Computed values

r²SCAN run on non-crystalline In-Zn oxide of metal composition In:Zn = 1:1, H atom (neighbours Zn at 1.69 Å (which has 3 O), In at 1.98 Å (5 O); nearest O at 2.82 and 2.91 Å) at an O vacancy holding one H (charge +1; as H on metal; the missing O was bonded to 3 In and 1 Zn; nearest metals Zn at 1.9 Å, In at 2.2 Å, In at 2.6 Å, In at 2.7 Å and Zn at 2.7 Å) (remark: such values missed their lab check, which had only other elements; a learned potential made the glass) finished: quadrupole coupling C_Q of ²H = 0.044 MHz, field-gradient asymmetry η = 0.58
r²SCAN run on amorphous phase of In-Ga-Zn-O with 3:1:2 cation stoichiometry, H atom (neighbours In at 1.82 Å (which has 5 O), In at 1.97 Å (4 O); nearest O at 2.63 and 2.90 Å) at an O vacancy holding two H (charge 0; as two H on metals; the missing O was bonded to 4 In; nearest metals In at 1.9 Å, In at 2.2 Å, In at 2.4 Å, In at 2.4 Å and Ga at 3.4 Å) (remark: such values missed their lab check, which had only other elements; a learned potential made the glass) finished: quadrupole coupling C_Q of ²H = 0.066 MHz, field-gradient asymmetry η = 0.10
r²SCAN run on InGaZnO4 (amorphous), H atom (of a hydroxyl; nearest O at 0.983 and 1.86 Å; its O has Ga at 1.95 Å (which has 4 O), In at 2.31 Å (5 O), In at 2.37 Å (5 O)) at interstitial H (charge +1; as a hydroxyl; nearest metals Ga at 2.4 Å, Ga at 2.6 Å, In at 2.7 Å, In at 2.8 Å and In at 2.8 Å) (remark: such values missed their lab check, which had only other elements; a learned potential made the glass) finished: quadrupole coupling C_Q of ²H = 0.239 MHz, field-gradient asymmetry η = 0.01
LAK on r2SCAN geometries run on amorphous In-Zn oxide (In:Zn = 1:3), H atom (of a hydroxyl; nearest O at 1.012 and 1.62 Å; its O has Zn at 1.98 Å (which has 3 O), In at 2.18 Å (5 O), Zn at 2.21 Å (5 O)) at an O vacancy holding two H (charge +2; as one H on metal and a hydroxyl; the missing O was bonded to 1 In and 3 Zn; nearest metals Zn at 1.9 Å, Zn at 1.9 Å, In at 2.4 Å, Zn at 2.5 Å and Zn at 3.0 Å) (remark: such values missed their lab check, which had only other elements; a learned potential made the glass) finished: quadrupole coupling C_Q of ²H = 0.168 MHz, field-gradient asymmetry η = 0.05
HSE06 on r2SCAN geometries run on amorphous phase of In-Ga-Zn-O with 1:1:2 cation stoichiometry, H atom (of a hydroxyl; nearest O at 0.970 and 2.37 Å; its O has Zn at 2.03 Å (which has 5 O), Zn at 2.07 Å (4 O), In at 2.48 Å (6 O)) at interstitial H (charge -1; as a hydroxyl; nearest metals Zn at 2.4 Å, Zn at 2.5 Å, Zn at 2.6 Å, In at 2.8 Å and Zn at 3.1 Å) (remark: such values missed their lab check, which had only other elements; a learned potential made the glass; it may ionize in a larger cell; metals trap two of the electrons, and in HSE06 such forms are almost never as stable as charge +1) finished: quadrupole coupling C_Q of ²H = 0.291 MHz, field-gradient asymmetry η = 0.05
HSE06 on r2SCAN geometries run on amorphous phase of In-Ga-Zn-O with 2:2:1 cation stoichiometry, H atom (of a hydroxyl; nearest O at 0.988 and 1.80 Å; its O has Zn at 2.08 Å (which has 4 O), Zn at 2.08 Å (5 O), In at 2.18 Å (5 O)) at interstitial H (charge +1; as a hydroxyl; nearest metals Zn at 2.5 Å, Zn at 2.6 Å, Ga at 2.7 Å, In at 2.7 Å and In at 2.9 Å) (remark: such values missed their lab check, which had only other elements; a learned potential made the glass) finished: quadrupole coupling C_Q of ²H = 0.227 MHz, field-gradient asymmetry η = 0.04
LAK on r2SCAN geometries run on amorphous In-Ga-Zn oxide (In:Ga:Zn = 2:3:1), H atom (neighbours Ga at 1.59 Å (which has 3 O), In at 2.16 Å (5 O); nearest O at 2.45 and 2.60 Å) at interstitial H (charge -1; as H on metal; nearest metals Ga at 1.6 Å, In at 2.2 Å, Ga at 3.0 Å, Zn at 3.0 Å and Ga at 3.3 Å) (remark: such values missed their lab check, which had only other elements; a learned potential made the glass; usually not the lowest form at this charge; includes a lasting rearrangement of the glass) finished: quadrupole coupling C_Q of ²H = 0.084 MHz, field-gradient asymmetry η = 0.08
r²SCAN run on non-crystalline In-Zn oxide of metal composition In:Zn = 1:2, H atom (neighbours Zn at 1.78 Å (which has 3 O), In at 1.86 Å (3 O); nearest O at 2.53 and 2.60 Å) at an O vacancy holding two H (charge 0; as two H on metals; the missing O was bonded to 4 In; nearest metals In at 2.3 Å, In at 2.6 Å, In at 2.6 Å, In at 2.8 Å and Zn at 3.0 Å) (remark: such values missed their lab check, which had only other elements; a learned potential made the glass) finished: quadrupole coupling C_Q of ²H = 0.043 MHz, field-gradient asymmetry η = 0.76
LAK on r2SCAN geometries run on amorphous phase of In-Ga-Zn-O with 1:3:6 cation stoichiometry, H atom (neighbours Ga at 1.59 Å (which has 3 O); nearest O at 2.70 and 2.84 Å) at an O vacancy holding two H (charge +2; as one H on metal and a hydroxyl; the missing O was bonded to 1 Ga and 3 Zn; nearest metals Ga at 1.8 Å, Zn at 2.1 Å, Zn at 2.3 Å, Zn at 2.8 Å and Zn at 3.3 Å) (remark: such values missed their lab check, which had only other elements; a learned potential made the glass; the structure isn't a minimum in HSE06) finished: quadrupole coupling C_Q of ²H = 0.070 MHz, field-gradient asymmetry η = 0.03
LAK on r2SCAN geometries run on amorphous phase of In-Ga-Zn-O with 1:2:1 cation stoichiometry, H atom (neighbours In at 1.77 Å (which has 4 O), Ga at 1.95 Å (4 O); nearest O at 2.37 and 2.55 Å) at an O vacancy holding two H (charge 0; as two H on metals; the missing O was bonded to 3 In; nearest metals In at 2.1 Å, In at 2.1 Å, In at 2.1 Å, Ga at 3.2 Å and Zn at 3.7 Å) (remark: such values missed their lab check, which had only other elements; a learned potential made the glass) finished: quadrupole coupling C_Q of ²H = 0.051 MHz, field-gradient asymmetry η = 0.48
LAK on r2SCAN geometries run on non-crystalline Ga-Zn oxide of metal composition Ga:Zn = 1:1, H atom (of a hydroxyl; nearest O at 0.976 and 2.13 Å; its O has Ga at 1.90 Å (which has 3 O), Ga at 2.02 Å (5 O)) at an O vacancy holding two H (charge +2; as one H on metal and a hydroxyl; the missing O was bonded to 2 Ga and 2 Zn; nearest metals Ga at 1.8 Å, Zn at 2.6 Å, Zn at 2.9 Å, Ga at 3.0 Å and Zn at 3.1 Å) (remark: such values missed their lab check, which had only other elements; a learned potential made the glass) finished: quadrupole coupling C_Q of ²H = 0.265 MHz, field-gradient asymmetry η = 0.11
r²SCAN run on amorphous In-Ga-Zn oxide (In:Ga:Zn = 1:1:4), H atom (neighbours In at 1.77 Å (which has 5 O); nearest O at 2.45 and 2.72 Å) at interstitial H (charge -1; as H on metal; nearest metals In at 1.8 Å, Ga at 2.4 Å, Zn at 2.6 Å, Zn at 2.7 Å and Ga at 3.3 Å) (remark: such values missed their lab check, which had only other elements; a learned potential made the glass; usually not the lowest form at this charge) finished: quadrupole coupling C_Q of ²H = 0.050 MHz, field-gradient asymmetry η = 0.12
LAK on r2SCAN geometries run on amorphous phase of In-Ga-Zn-O with 10:1:1 cation stoichiometry, H atom (of a hydroxyl; nearest O at 0.971 and 1.96 Å; its O has In at 2.20 Å (which has 5 O), In at 2.22 Å (6 O), In at 2.25 Å (5 O)) at interstitial H (charge -1; as a hydroxyl; nearest metals In at 2.4 Å, In at 2.5 Å, In at 2.5 Å, In at 2.6 Å and In at 3.1 Å) (remark: such values missed their lab check, which had only other elements; a learned potential made the glass; it may ionize in a larger cell; metals trap two of the electrons, and in HSE06 such forms are almost never as stable as charge +1; includes a lasting rearrangement of the glass) finished: quadrupole coupling C_Q of ²H = 0.276 MHz, field-gradient asymmetry η = 0.04
HSE06 on r2SCAN geometries run on amorphous In-Ga oxide (In:Ga = 3:1), H atom (of a hydroxyl; nearest O at 1.003 and 1.68 Å; its O has In at 2.13 Å (which has 6 O), In at 2.27 Å (6 O), In at 2.30 Å (6 O)) at interstitial H (charge +1; as a hydroxyl; nearest metals In at 2.5 Å, In at 2.7 Å, In at 2.7 Å, In at 2.9 Å and In at 3.0 Å) (remark: such values missed their lab check, which had only other elements; a learned potential made the glass; includes a lasting rearrangement of the glass) finished: quadrupole coupling C_Q of ²H = 0.188 MHz, field-gradient asymmetry η = 0.05
HSE06 on r2SCAN geometries run on amorphous phase of In-Ga-Zn-O with 4:1:1 cation stoichiometry, H atom (neighbours In at 1.91 Å (which has 4 O), In at 2.04 Å (6 O); nearest O at 2.58 and 2.59 Å) at interstitial H (charge -1; as H on metal; nearest metals In at 1.9 Å, In at 2.0 Å, Ga at 2.8 Å, In at 3.0 Å and In at 3.1 Å) (remark: such values missed their lab check, which had only other elements; a learned potential made the glass; usually not the lowest form at this charge) finished: quadrupole coupling C_Q of ²H = 0.035 MHz, field-gradient asymmetry η = 0.51
r²SCAN run on non-crystalline Ga-Zn oxide of metal composition Ga:Zn = 2:1, H atom (neighbours Ga at 1.56 Å (which has 3 O), Ga at 2.13 Å (4 O); nearest O at 2.38 and 2.65 Å) at interstitial H (charge -1; as H on metal; nearest metals Ga at 1.6 Å, Ga at 2.1 Å, Ga at 2.9 Å, Zn at 3.1 Å and Zn at 3.2 Å) (remark: such values missed their lab check, which had only other elements; a learned potential made the glass; usually not the lowest form at this charge; includes a lasting rearrangement of the glass) finished: quadrupole coupling C_Q of ²H = 0.087 MHz, field-gradient asymmetry η = 0.09
HSE06 on r2SCAN geometries run on amorphous phase of In-Ga-Zn-O with 5:1:3 cation stoichiometry, H atom (neighbours In at 1.84 Å (which has 4 O), In at 1.98 Å (5 O); nearest O at 2.58 and 2.65 Å) at an O vacancy holding one H (charge +1; as H on metal; the missing O was bonded to 2 In, 1 Ga and 1 Zn; nearest metals In at 2.0 Å, In at 2.2 Å, Zn at 2.5 Å, Ga at 2.8 Å and Zn at 3.6 Å) (remark: such values missed their lab check, which had only other elements; a learned potential made the glass; the structure isn't a minimum in HSE06) finished: quadrupole coupling C_Q of ²H = 0.068 MHz, field-gradient asymmetry η = 0.07
LAK on r2SCAN geometries run on amorphous phase of In-Ga-Zn-O with 1:3:2 cation stoichiometry, H atom (neighbours Ga at 1.83 Å (which has 4 O), In at 1.88 Å (4 O); nearest O at 2.47 and 2.67 Å) at an O vacancy holding one H (charge -1; as H on metal; the missing O was bonded to 2 In and 1 Ga; nearest metals Ga at 1.8 Å, In at 1.8 Å, In at 2.0 Å, Ga at 3.2 Å and Ga at 3.2 Å) (remark: such values missed their lab check, which had only other elements; a learned potential made the glass; it may ionize in a larger cell; metals trap two of the electrons, and in HSE06 such forms are almost never as stable as charge +1) finished: quadrupole coupling C_Q of ²H = 0.038 MHz, field-gradient asymmetry η = 0.86
LAK on r2SCAN geometries run on amorphous phase of In-Ga-Zn-O with 2:1:2 cation stoichiometry, H atom (of a hydroxyl; nearest O at 0.995 and 1.67 Å; its O has Zn at 2.10 Å (which has 4 O), In at 2.19 Å (6 O), In at 2.19 Å (5 O)) at interstitial H (charge -1; as a hydroxyl; nearest metals In at 2.6 Å, Zn at 2.7 Å, In at 2.7 Å, In at 2.7 Å and In at 2.8 Å) (remark: such values missed their lab check, which had only other elements; a learned potential made the glass; it may ionize in a larger cell; metals trap two of the electrons, and in HSE06 such forms are almost never as stable as charge +1; includes a lasting rearrangement of the glass) finished: quadrupole coupling C_Q of ²H = 0.199 MHz, field-gradient asymmetry η = 0.07
HSE06 on r2SCAN geometries run on non-crystalline In-Zn oxide of metal composition In:Zn = 5:1, H atom (neighbours In at 1.92 Å (which has 4 O), In at 1.97 Å (4 O), In at 2.39 Å (5 O); nearest O at 2.66 and 2.79 Å) at an O vacancy holding two H (charge +2; as one H on metal and a hydroxyl; the missing O was bonded to 3 In; nearest metals In at 2.1 Å, In at 2.1 Å, In at 2.3 Å, In at 3.4 Å and In at 3.6 Å) (remark: such values missed their lab check, which had only other elements; a learned potential made the glass; includes a lasting rearrangement of the glass) finished: quadrupole coupling C_Q of ²H = 0.052 MHz, field-gradient asymmetry η = 0.19
HSE06 on r2SCAN geometries run on amorphous In-Ga-Zn oxide (In:Ga:Zn = 1:4:1), H atom (of a hydroxyl; nearest O at 0.993 and 1.68 Å; its O has Ga at 1.96 Å (which has 5 O), In at 2.26 Å (6 O)) at interstitial H (charge -1; as a hydroxyl; nearest metals Ga at 2.6 Å, In at 2.7 Å, In at 2.8 Å, In at 2.9 Å and Zn at 2.9 Å) (remark: such values missed their lab check, which had only other elements; a learned potential made the glass; metals trap two of the electrons, and in HSE06 such forms are almost never as stable as charge +1; includes a lasting rearrangement of the glass) finished: quadrupole coupling C_Q of ²H = 0.206 MHz, field-gradient asymmetry η = 0.04
r²SCAN run on amorphous phase of In-Ga-Zn-O with 4:2:3 cation stoichiometry, H atom (of a hydroxyl; nearest O at 0.977 and 1.99 Å; its O has Ga at 1.97 Å (which has 4 O), Zn at 1.97 Å (4 O), In at 2.33 Å (6 O)) at interstitial H (charge -1; as a hydroxyl; nearest metals Ga at 2.4 Å, Zn at 2.5 Å, Ga at 2.8 Å, Ga at 2.9 Å and In at 3.0 Å) (remark: such values missed their lab check, which had only other elements; a learned potential made the glass; it may ionize in a larger cell; metals trap two of the electrons, and in HSE06 such forms are almost never as stable as charge +1; includes a lasting rearrangement of the glass) finished: quadrupole coupling C_Q of ²H = 0.259 MHz, field-gradient asymmetry η = 0.06
r²SCAN run on amorphous In-Ga-Zn oxide (In:Ga:Zn = 2:1:1), H atom (of a hydroxyl; nearest O at 0.993 and 1.76 Å; its O has In at 2.24 Å (which has 6 O), In at 2.39 Å (5 O), In at 2.44 Å (6 O)) at interstitial H (charge -1; as a hydroxyl; nearest metals In at 2.5 Å, In at 2.7 Å, Zn at 2.8 Å, Zn at 2.8 Å and In at 2.9 Å) (remark: such values missed their lab check, which had only other elements; a learned potential made the glass; the structure isn't a minimum in HSE06; metals trap two of the electrons, and in HSE06 such forms are almost never as stable as charge +1; includes a lasting rearrangement of the glass) finished: quadrupole coupling C_Q of ²H = 0.210 MHz, field-gradient asymmetry η = 0.03
LAK on r2SCAN geometries run on non-crystalline In-Ga oxide of metal composition In:Ga = 1:1, H atom (of a hydroxyl; nearest O at 0.993 and 1.77 Å; its O has Ga at 1.93 Å (which has 5 O), In at 2.12 Å (5 O)) at interstitial H (charge +1; as a hydroxyl; nearest metals Ga at 2.4 Å, In at 2.6 Å, In at 2.6 Å, In at 2.9 Å and In at 3.2 Å) (remark: such values missed their lab check, which had only other elements; a learned potential made the glass) finished: quadrupole coupling C_Q of ²H = 0.210 MHz, field-gradient asymmetry η = 0.12